Simulation summary

According to HSE06+SOC, holes in orthorhombic AgBF$_4$ in Pnma, #62 (remark: The holes are so heavy that they may hop rather than move in bands, which the calculation assumes) has a Seebeck coefficient at 900 K (doping 1e+18 per cm³) of 908 μV/K, a Seebeck coefficient at 900 K (doping 1e+19 per cm³) of 710 μV/K, a Seebeck coefficient at 900 K (doping 1e+20 per cm³) of 512 μV/K and a Seebeck coefficient at 900 K (doping 1e+21 per cm³) of 313 μV/K.

According to HSE06+SOC, holes in trigonal Mg$_2$CaSbAs in P3m1, #156 has a Seebeck coefficient at 900 K (doping 1e+18 per cm³) of 590 μV/K, a Seebeck coefficient at 900 K (doping 1e+19 per cm³) of 395 μV/K, a Seebeck coefficient at 900 K (doping 1e+20 per cm³) of 210 μV/K and a Seebeck coefficient at 900 K (doping 1e+21 per cm³) of 77 μV/K.

According to HSE06+SOC, holes in monoclinic SbS$_2$ in C2/m, #12 has a Seebeck coefficient at 900 K (doping 1e+18 per cm³) of 681 μV/K, a Seebeck coefficient at 900 K (doping 1e+19 per cm³) of 483 μV/K, a Seebeck coefficient at 900 K (doping 1e+20 per cm³) of 291 μV/K and a Seebeck coefficient at 900 K (doping 1e+21 per cm³) of 127 μV/K.

At the HSE06+SOC level, holes in trigonal Ga$_2$Ca$_2$Se$_2$S$_3$ in P$\bar{3}$m1, #164 shows a Seebeck coefficient at 900 K (doping 1e+18 per cm³) of 674 μV/K, a Seebeck coefficient at 900 K (doping 1e+19 per cm³) of 476 μV/K, a Seebeck coefficient at 900 K (doping 1e+20 per cm³) of 280 μV/K and a Seebeck coefficient at 900 K (doping 1e+21 per cm³) of 101 μV/K.

According to r²SCAN+SOC, electrons in euclase (BeAlSiO$_5$H) has a Seebeck coefficient at 900 K (doping 1e+18 per cm³) of -543 μV/K, a Seebeck coefficient at 900 K (doping 1e+19 per cm³) of -346 μV/K and a Seebeck coefficient at 900 K (doping 1e+20 per cm³) of -163 μV/K.

According to HSE06+SOC, holes in monoclinic Ti$_4$CaSr$_3$O$_{12}$ in C2, #5 has a Seebeck coefficient at 900 K (doping 1e+18 per cm³) of 839 μV/K, a Seebeck coefficient at 900 K (doping 1e+19 per cm³) of 641 μV/K, a Seebeck coefficient at 900 K (doping 1e+20 per cm³) of 442 μV/K and a Seebeck coefficient at 900 K (doping 1e+21 per cm³) of 246 μV/K.

At the r²SCAN+SOC level, holes in monoclinic SnZnCu$_2$Te$_3$Se in Cm, #8 (remark: The undoped crystal's own electrons and holes change the coefficient by 10 μV/K or more up to 10²⁰ per cm³ at 300 K, up to 10²⁰ at 600 K and up to 10²⁰ at 900 K, and the second set's often at heavier doping and lower temperature too. Those values, of which some even have their sign reversed, hang on the overlap, and on giving electrons and holes the same relaxation time. r2SCAN can close a real gap. HSE06 gives these bands a gap of 0.27 eV) shows a Seebeck coefficient at 900 K (doping 1e+18 per cm³) of -11 μV/K, a Seebeck coefficient at 900 K (doping 1e+19 per cm³) of -3 μV/K, a Seebeck coefficient at 900 K (doping 1e+20 per cm³) of 64 μV/K and a Seebeck coefficient at 900 K (doping 1e+21 per cm³) of 111 μV/K.

According to r²SCAN+SOC, holes in BaSnF4 in P4/nmm has a Seebeck coefficient at 900 K (doping 1e+18 per cm³) of 820 μV/K, a Seebeck coefficient at 900 K (doping 1e+19 per cm³) of 621 μV/K, a Seebeck coefficient at 900 K (doping 1e+20 per cm³) of 423 μV/K and a Seebeck coefficient at 900 K (doping 1e+21 per cm³) of 223 μV/K.

According to r²SCAN+SOC, holes in defect chalcopyrite Ga$_2$HgSe$_4$ has a Seebeck coefficient at 900 K (doping 1e+18 per cm³) of 710 μV/K, a Seebeck coefficient at 900 K (doping 1e+19 per cm³) of 514 μV/K, a Seebeck coefficient at 900 K (doping 1e+20 per cm³) of 324 μV/K and a Seebeck coefficient at 900 K (doping 1e+21 per cm³) of 160 μV/K.

At the r²SCAN+SOC level, electrons in trigonal Ca$_2$BaAs$_2$ in P$\bar{3}$m1, #164 shows a Seebeck coefficient at 900 K (doping 1e+18 per cm³) of -676 μV/K, a Seebeck coefficient at 900 K (doping 1e+19 per cm³) of -478 μV/K, a Seebeck coefficient at 900 K (doping 1e+20 per cm³) of -283 μV/K and a Seebeck coefficient at 900 K (doping 1e+21 per cm³) of -111 μV/K.

At the hybrid DFT (HSE06) level, holes in tetragonal Tb$_2$O$_2$Te in I4/mmm, #139 shows a Seebeck coefficient at 900 K (doping 1e+18 per cm³) of 724 μV/K, a Seebeck coefficient at 900 K (doping 1e+19 per cm³) of 526 μV/K, a Seebeck coefficient at 900 K (doping 1e+20 per cm³) of 328 μV/K and a Seebeck coefficient at 900 K (doping 1e+21 per cm³) of 139 μV/K.

At the r²SCAN+SOC level, holes in CaTi(SO4)3 in R3c (remark: The holes are so heavy that they may hop rather than move in bands, which the calculation assumes) shows a Seebeck coefficient at 900 K (doping 1e+18 per cm³) of 827 μV/K, a Seebeck coefficient at 900 K (doping 1e+19 per cm³) of 628 μV/K, a Seebeck coefficient at 900 K (doping 1e+20 per cm³) of 430 μV/K and a Seebeck coefficient at 900 K (doping 1e+21 per cm³) of 230 μV/K.

According to r²SCAN+SOC, electrons in trigonal AlGaAg$_2$O$_4$ in P$\bar{3}$m1, #164 has a Seebeck coefficient at 900 K (doping 1e+18 per cm³) of -540 μV/K, a Seebeck coefficient at 900 K (doping 1e+19 per cm³) of -344 μV/K and a Seebeck coefficient at 900 K (doping 1e+20 per cm³) of -161 μV/K.

According to HSE06+SOC, electrons in trigonal ZrGa$_5$La$_3$O$_{14}$ in P321, #150 has a Seebeck coefficient at 900 K (doping 1e+18 per cm³) of -532 μV/K, a Seebeck coefficient at 900 K (doping 1e+19 per cm³) of -336 μV/K and a Seebeck coefficient at 900 K (doping 1e+20 per cm³) of -156 μV/K.

At the r²SCAN+SOC level, holes in tetragonal Zn$_2$TeSe in P$\bar{4}$m2, #115 shows a Seebeck coefficient at 900 K (doping 1e+18 per cm³) of 624 μV/K, a Seebeck coefficient at 900 K (doping 1e+19 per cm³) of 428 μV/K, a Seebeck coefficient at 900 K (doping 1e+20 per cm³) of 245 μV/K and a Seebeck coefficient at 900 K (doping 1e+21 per cm³) of 109 μV/K.

At the r²SCAN+SOC level, holes in brookite TiO$_2$ in Pbca, #61 shows a Seebeck coefficient at 900 K (doping 1e+18 per cm³) of 808 μV/K, a Seebeck coefficient at 900 K (doping 1e+19 per cm³) of 610 μV/K, a Seebeck coefficient at 900 K (doping 1e+20 per cm³) of 414 μV/K and a Seebeck coefficient at 900 K (doping 1e+21 per cm³) of 230 μV/K.

At the r²SCAN+SOC level, electrons in rhombohedral MgBi$_2$Te$_4$ in R$\bar{3}$m, #166 (remark: The undoped crystal's own electrons and holes change the coefficient by 10 μV/K or more up to 10¹⁹ per cm³ at 600 K and up to 10¹⁹ at 900 K, and the second set's often at heavier doping and lower temperature too. Those values hang on the gap, and on giving electrons and holes the same relaxation time. r2SCAN usually makes a gap too narrow. HSE06 gives these bands a gap of 0.32 eV) shows a Seebeck coefficient at 900 K (doping 1e+18 per cm³) of -66 μV/K, a Seebeck coefficient at 900 K (doping 1e+19 per cm³) of -144 μV/K and a Seebeck coefficient at 900 K (doping 1e+20 per cm³) of -164 μV/K.

According to r²SCAN+SOC, holes in Na2BeF4 in P21/c (remark: The holes are so heavy that they may hop rather than move in bands, which the calculation assumes) has a Seebeck coefficient at 900 K (doping 1e+18 per cm³) of 939 μV/K, a Seebeck coefficient at 900 K (doping 1e+19 per cm³) of 740 μV/K, a Seebeck coefficient at 900 K (doping 1e+20 per cm³) of 542 μV/K and a Seebeck coefficient at 900 K (doping 1e+21 per cm³) of 343 μV/K.

According to HSE06+SOC, electrons in α-SrSiO3 in C2/c has a Seebeck coefficient at 900 K (doping 1e+18 per cm³) of -538 μV/K, a Seebeck coefficient at 900 K (doping 1e+19 per cm³) of -342 μV/K and a Seebeck coefficient at 900 K (doping 1e+20 per cm³) of -159 μV/K.

According to r²SCAN+SOC, holes in γ-In$_2$Se$_3$ has a Seebeck coefficient at 900 K (doping 1e+18 per cm³) of 717 μV/K, a Seebeck coefficient at 900 K (doping 1e+19 per cm³) of 520 μV/K, a Seebeck coefficient at 900 K (doping 1e+20 per cm³) of 324 μV/K and a Seebeck coefficient at 900 K (doping 1e+21 per cm³) of 138 μV/K.

At the HSE06+SOC level, electrons in rhombohedral AlSiTe in R$\bar{3}$m, #166 shows a Seebeck coefficient at 900 K (doping 1e+18 per cm³) of -731 μV/K, a Seebeck coefficient at 900 K (doping 1e+19 per cm³) of -533 μV/K, a Seebeck coefficient at 900 K (doping 1e+20 per cm³) of -337 μV/K and a Seebeck coefficient at 900 K (doping 1e+21 per cm³) of -155 μV/K.

According to r²SCAN+SOC, electrons in Ba2AgCuS2F2 in P-4m2 has a Seebeck coefficient at 900 K (doping 1e+18 per cm³) of -527 μV/K, a Seebeck coefficient at 900 K (doping 1e+19 per cm³) of -331 μV/K and a Seebeck coefficient at 900 K (doping 1e+20 per cm³) of -152 μV/K.

At the HSE06+SOC level, holes in orthorhombic AgYBaTeSe$_2$ in Cmcm, #63 shows a Seebeck coefficient at 900 K (doping 1e+18 per cm³) of 592 μV/K, a Seebeck coefficient at 900 K (doping 1e+19 per cm³) of 395 μV/K, a Seebeck coefficient at 900 K (doping 1e+20 per cm³) of 209 μV/K and a Seebeck coefficient at 900 K (doping 1e+21 per cm³) of 71 μV/K.

At the r²SCAN+SOC level, electrons in monoclinic Zn$_6$Ba$_3$Si$_4$TeO$_{20}$ in C2/m, #12 shows a Seebeck coefficient at 900 K (doping 1e+18 per cm³) of -532 μV/K, a Seebeck coefficient at 900 K (doping 1e+19 per cm³) of -335 μV/K and a Seebeck coefficient at 900 K (doping 1e+20 per cm³) of -152 μV/K.

According to HSE06+SOC, holes in SrSc2O4 in Pnma has a Seebeck coefficient at 900 K (doping 1e+18 per cm³) of 799 μV/K, a Seebeck coefficient at 900 K (doping 1e+19 per cm³) of 601 μV/K, a Seebeck coefficient at 900 K (doping 1e+20 per cm³) of 403 μV/K and a Seebeck coefficient at 900 K (doping 1e+21 per cm³) of 209 μV/K.

At the r²SCAN+SOC level, electrons in PbCl2-type ThS$_2$ shows a Seebeck coefficient at 900 K (doping 1e+18 per cm³) of -603 μV/K, a Seebeck coefficient at 900 K (doping 1e+19 per cm³) of -406 μV/K, a Seebeck coefficient at 900 K (doping 1e+20 per cm³) of -215 μV/K and a Seebeck coefficient at 900 K (doping 1e+21 per cm³) of -66 μV/K.

At the r²SCAN+SOC level, electrons in wurtzite CdTe in P63mc shows a Seebeck coefficient at 900 K (doping 1e+18 per cm³) of -345 μV/K and a Seebeck coefficient at 900 K (doping 1e+19 per cm³) of -166 μV/K.

According to r²SCAN+SOC, holes in trigonal SnCaTeO$_6$ in P$\bar{3}$1c, #163 has a Seebeck coefficient at 900 K (doping 1e+18 per cm³) of 876 μV/K, a Seebeck coefficient at 900 K (doping 1e+19 per cm³) of 678 μV/K, a Seebeck coefficient at 900 K (doping 1e+20 per cm³) of 480 μV/K and a Seebeck coefficient at 900 K (doping 1e+21 per cm³) of 283 μV/K.

At the r²SCAN+SOC level, holes in monoclinic NaBC$_6$H$_3$F$_5$ in P2$_1$, #4 shows a Seebeck coefficient at 900 K (doping 1e+18 per cm³) of 820 μV/K, a Seebeck coefficient at 900 K (doping 1e+19 per cm³) of 621 μV/K, a Seebeck coefficient at 900 K (doping 1e+20 per cm³) of 423 μV/K and a Seebeck coefficient at 900 K (doping 1e+21 per cm³) of 223 μV/K.

At the HSE06+SOC level, electrons in scheelite-type BiLiF$_4$ shows a Seebeck coefficient at 900 K (doping 1e+18 per cm³) of -829 μV/K, a Seebeck coefficient at 900 K (doping 1e+19 per cm³) of -631 μV/K, a Seebeck coefficient at 900 K (doping 1e+20 per cm³) of -432 μV/K and a Seebeck coefficient at 900 K (doping 1e+21 per cm³) of -231 μV/K.

According to HSE06+SOC, holes in MgSO4 in Cmcm has a Seebeck coefficient at 900 K (doping 1e+18 per cm³) of 818 μV/K, a Seebeck coefficient at 900 K (doping 1e+19 per cm³) of 619 μV/K, a Seebeck coefficient at 900 K (doping 1e+20 per cm³) of 422 μV/K and a Seebeck coefficient at 900 K (doping 1e+21 per cm³) of 227 μV/K.

According to HSE06+SOC, electrons in triclinic VBiBaO$_5$ in P$\bar{1}$, #2 has a Seebeck coefficient at 900 K (doping 1e+18 per cm³) of -757 μV/K, a Seebeck coefficient at 900 K (doping 1e+19 per cm³) of -559 μV/K, a Seebeck coefficient at 900 K (doping 1e+20 per cm³) of -360 μV/K and a Seebeck coefficient at 900 K (doping 1e+21 per cm³) of -159 μV/K.